{"formula": "TiSnS2Te2", "sg": "C2", "xc": "DFT-HSE06", "mean bond length between the Ti site and its 2 nearest neighbours [Å]": 2.253}